Calculated properties

HgZn4SSe4 (R3m) by PET-OMat-S (machine-learned potential) → bulk elastic modulus 54 GPa